First-principles data

Si2H6* → SiH3SiH2* + H* on acac-precovered Rh(211) (1.7 acac/nm²), 1.78 nm² cell, acac: acetylacetonate / rev-vdW-DF2 (remark: this method missed its lab check on clean surfaces' barriers; only an estimate, as no saddle converged) / reverse E_a relative to isolated adsorbed products: 3.81 eV / apparent activation energy relative to the gas-phase reactant: 1.49 eV
am-In2O3, In atom (bonded to 6 O at 2.12 to 2.26 Å), defect-free, melt-quenched sample 6 / r2SCAN with semicore states (remark: such values missed their lab check, which had only other elements; a learned potential made the glass) / C_Q(¹¹⁵In): 185 MHz
ZnTe:I (F-43m, [I] = 1.1×10²¹ cm⁻³, 6.25% of the Te sublattice), periodically arranged neutral impurities, cell dimensions from r2SCAN+rVV10 for the undoped crystal, no spin-orbit interaction / TASK on r2SCAN geometries (remark: not checked against measurements) / ratio of free-electron concentration to dopant concentration: 1
reaction Al(CH3CH(CH2)CH3)F2* → AlF2* + CH3CH(CH2)CH3* on Al-terminated D023-ZrAl3(110) / optB88-vdW//rev-vdW-DF2 (remark: this method puts whole depositions too far uphill) / energy of reaction with all species adsorbed separately: 0.49 eV